compound & space group & case & theory & remark & result \\
\hline
Zr$_{3}$S$_{2}$Se$_{4}$ & - & neutral Se vacancy defect (VSe) (site 2 of 2) in a sheet, 27-atom cell, from the pure elements & rev-vdW-DF2 & doubtful: it includes the strain energy of another functional's geometry & defect formation energy 2.78 eV \\
ZrTi3N4 & Pmmm & Bi substituting for Ti (site 1 of 2), 1 in 12 & SCAN+rVV10 & doubtful: it includes the strain energy of another functional's geometry & substitution energy 8.61 eV \\
GaGe$_{2}$Bi & I$\bar{4}$2d & (110) facet, 10.6 Å film & HSEsol & - & calculated band gap 0.00 eV \\
Co2Pt & - & (110) film, about 7 Å thick ({100} on the underlying cubic axes) & hybrid DFT (HSE06) & doubtful: the cells may be in different spin or electronic states, so their differences needn't come from the stated change & net moment 1.54 μB per atom \\
Cd$_{4}$HgSe$_{5}$ & R3m & (11$\bar{2}$0) facet, 4.3 Å film & MGGAC & - & electron affinity 3.70 eV \\
CaSc$_{2}$Pt$_{3}$ & P4/mmm & (101) facet, 12.4 Å film & HISS & doubtful: it includes the strain energy of another functional's geometry & surface energy 1.58 J/m² \\
Al & P31m & - & HSEsol & doubtful & density of states within about 0.4 eV of the Fermi level 0.405 states/eV per atom \\
CrFeIr2 & Pmm2 & Mo substituting for Cr, 1 in 8 & DFT (r2SCAN) & doubtful: the cells may be in different spin or electronic states, so their differences needn't come from the stated change & substitution energy -6.15 eV \\
ScNiSn & Pnma & - & DFT (r2SCAN) & - & energy of formation -0.66 eV per atom \\
C54 TiSi$_{2}$ & Fddd & Rh at the Ti position (RhTi), 6.25% Rh & r2SCAN+SOC & - & density of states within about 0.4 eV of the Fermi level 0.318 states/eV per atom \\
Pt$_{12}$Sn$_{3}$Pb & Im$\bar{3}$m & - & DFT (PBEsol) & - & volume 16.3 Å³ per atom \\
BaCoGa$_{6}$ & P4/mmm & - & DFT (r2SCAN) & - & lattice constant a 4.316 Å; lattice constant c 8.202 Å \\
LaAu$_{4}$AgGa$_{2}$ & R$\bar{3}$m & neutral interstitial La ($\mathrm{La_{i}}$), 32-atom cell & hybrid DFT (HSE06) & - & density of states within about 0.4 eV of the Fermi level 0.341 states/eV per atom \\
HfTaB$_{4}$ & P6/mmm & (11$\bar{2}$0) facet, 4.7 Å film & HSE12s+SOC & - & work function 4.79 eV \\
Mo2P3As & Cm & (010) surface, 7.9 Å film & DFT (r2SCAN) & - & surface energy 2.33 J/m² \\
ZrNbGa & I4/mmm & (100) facet, 9.6 Å film & HSE12s & - & calculated band gap 0.00 eV \\
Mg$_{8}$Ag$_{2}$In & Imm2 & (010) facet, 21.3 Å film & HISS & doubtful: it includes the strain energy of another functional's geometry & surface energy 0.75 J/m² \\
NbMo$_{2}$ & P$\bar{3}$m1 & (10$\bar{1}$0) facet, 15.5 Å film & DFT (r2SCAN) & - & surface energy 2.99 J/m² \\
In3GaTeSe3 & Pmn21 & neutral Ga-on-Se antisite (site 3 of 3), 32-atom cell & r2SCAN+D3(BJ) & - & mean outward shift of the defect site's first shell of neighbours 0.095 Å; largest shift of a host atom 0.216 Å \\
ThP$_{2}$S$_{6}$ & P4$_{2}$/m & (101) facet, 11.3 Å film & HISS & doubtful: it includes the strain energy of another functional's geometry & surface energy 0.32 J/m² \\
BaSrNCl & R3m & (11$\bar{2}$0) facet, 15.7 Å film & TASK & - & ionization potential 1.78 eV \\
Na3AgAu2C6 & C2/m & - & DFT (PBEsol) & doubtful & static permittivity 7.4 \\
Ta$_{6}$Cr$_{5}$Mn & Immm & (001) facet, 6.5 Å film & HISS & - & density of states within about 0.2 eV of the Fermi level 0.587 states/eV per atom; largest spin moment on one atom 3.358 μB \\
Fe$_{2}$Al$_{3}$Si & Fd$\bar{3}$m & Cu at the Al position (CuAl), 1 in 12 & DFT (r2SCAN) & - & density of states within about 0.4 eV of the Fermi level 0.532 states/eV per atom \\